Simulation summary

- In4PN3 (space group P-43m): PET-OMAD-S (machine-learned potential) highest Γ-point phonon frequency of the simulation cell 488.4 cm⁻¹, InP–InN mixing energy (F-43m endmembers as reference) 115.5 meV atom⁻¹
- ScGaInN3 (space group Pm, No. 6): PET-OMat-S (machine-learned potential) highest Γ-point phonon frequency of the simulation cell 635.3 cm⁻¹
- ZnSe: DFT-PBEsol highest Γ-point phonon frequency of the simulation cell 216.1 cm⁻¹
- Ga6Te3Se2S, 2D sheet: PET-OMat-S (machine-learned potential) highest Γ-point phonon frequency of the simulation cell 284.4 cm⁻¹
- InP: MACE-MPA-0+D3(BJ) (machine-learned potential) highest Γ-point phonon frequency of the simulation cell 320.4 cm⁻¹
- MoNiAl4 (space group I4/mmm): DFT (r2SCAN) highest Γ-point phonon frequency of the simulation cell 425.5 cm⁻¹
- Cs3TeH (space group Pm-3m, No. 221): DFT-PBEsol highest Γ-point phonon frequency of the simulation cell 774.3 cm⁻¹
- Si: DFT-PBEsol highest Γ-point phonon frequency of the simulation cell 509.8 cm⁻¹
- rock-salt SrSe (space group Fm-3m): DFT-PBE highest Γ-point phonon frequency of the simulation cell 140.0 cm⁻¹
- BaSrZr2O6 (space group R3m, No. 160): PBE+U highest Γ-point phonon frequency of the simulation cell 791.5 cm⁻¹
- zinc blende CdSe: DFT-PBE highest Γ-point phonon frequency of the simulation cell 168.7 cm⁻¹
- MgGeTi2O6 (space group R3, No. 146): SevenNet-0 (machine-learned potential) highest Γ-point phonon frequency of the simulation cell 645.0 cm⁻¹
- BaCa3Zr4O12 (space group P-42m, No. 111): rigid-ion Morse (force field) highest Γ-point phonon frequency of the simulation cell 962.4 cm⁻¹
- YGaAl2O6 (space group R32, No. 155): DFT-PBEsol highest Γ-point phonon frequency of the simulation cell 768.2 cm⁻¹
- akimotoite (MgSiO3) (space group R-3): DFT-PBE highest Γ-point phonon frequency of the simulation cell 758.6 cm⁻¹
- Y2Sc2In2GaN7 (space group Imm2, No. 44): DFT (r2SCAN) highest Γ-point phonon frequency of the simulation cell 638.5 cm⁻¹
- Ce3HfO8 (space group Pm-3m, No. 221): DFT-PBE highest Γ-point phonon frequency of the simulation cell 589.9 cm⁻¹
- In2GeCl3I3 (space group R3m): PET-OMat-S (machine-learned potential) highest Γ-point phonon frequency of the simulation cell 267.5 cm⁻¹
- SiGe3 (space group P-4m2, No. 115): GFN1-xTB (tight binding) highest Γ-point phonon frequency of the simulation cell 318.3 cm⁻¹, alloy formation energy referenced to the Fd-3m phases of silicon and germanium -35.35 meV atom⁻¹
- Cs6O2ICl (space group P-6m2, No. 187): DFT (LDA) highest Γ-point phonon frequency of the simulation cell 353.6 cm⁻¹
- BaSrCl4 (space group P4/mmm, No. 123): DFT-PBEsol highest Γ-point phonon frequency of the simulation cell 202.7 cm⁻¹, SrCl2–BaCl2 mixing energy (Fm-3m endmembers as reference) 6.791 meV atom⁻¹
- Ga2Al2As3P (space group Pm): DFT-PBEsol highest Γ-point phonon frequency of the simulation cell 409.6 cm⁻¹, GaAlAs2–GaAlP2 mixing energy (Pmn21 endmembers as reference) 0.657 meV atom⁻¹
- InGaAl2Se6 (space group R3, No. 146): DFT-PBE highest Γ-point phonon frequency of the simulation cell 285.2 cm⁻¹, GaAlSe3–InAlSe3 mixing energy (R32 endmembers as reference) 2.484 meV atom⁻¹
- HfSn2GeSi2N8 (space group Pm): MACE-MPA-0 (machine-learned potential) highest Γ-point phonon frequency of the simulation cell 857.6 cm⁻¹